Computed values

According to r2SCAN+U, CoPdO2 (space group C2/m) has a volume per atom of 10.9 Å³ per atom.
According to r2SCAN meta-GGA, BeHg<sub>2</sub>F<sub>4</sub> (space group No. 13) has a volumetric mass density of 7.17 g/cm3, an energy relative to competing phases of 25 meV/atom and a cohesion energy of 3.43 eV/atom.
According to r2SCAN+U, YMoO3 (space group Pnma) has a volume per atom of 12.4 Å³ per atom.
According to HSE06, as a correction to r2SCAN+rVV10, GaInTeO<sub>6</sub> (110) (space group No. 102) (remark: about 0.7 eV more on a face of like energy) has an ionisation potential at the HSE06 level of 9.05 eV and a HSE06 electron affinity of 6.33 eV.
According to r2SCAN+rVV10, Ge<sub>3</sub>I<sub>4</sub>Br<sub>2</sub> (space group No. 164) has a shear modulus of elasticity of 10 GPa and a Young's modulus of 25 GPa.
Measurements on IrHf (phase not stated) find a formation enthalpy of -196.1 kJ/mol (crystal structure not reported). According to r2SCAN meta-GGA, IrHf (space group No. 63) has a formation energy of -1.05 eV/atom.
At the r2SCAN+rVV10 level, GaSbO<sub>4</sub> (100) (space group No. 109) shows a depth of the valence band maximum below the vacuum level in semilocal DFT of 8.20 eV and an electron affinity (semilocal DFT) of 6.48 eV.
At the r2SCAN meta-GGA level, Ti<sub>4</sub>C<sub>3</sub>N (space group No. 221) shows a shear modulus of elasticity of 210 GPa and a Young's modulus of 503 GPa.